r2SCAN gives Al at the Σ11 (113)[1-10] symmetric tilt grain boundary in fcc Cu (substituting on the most open Cu site, one solute atom per 0.85 nm²) (remark: this method missed its lab check) a solute binding energy relative to a substitutional site in bulk Cu, negative if bound of -0.10 eV.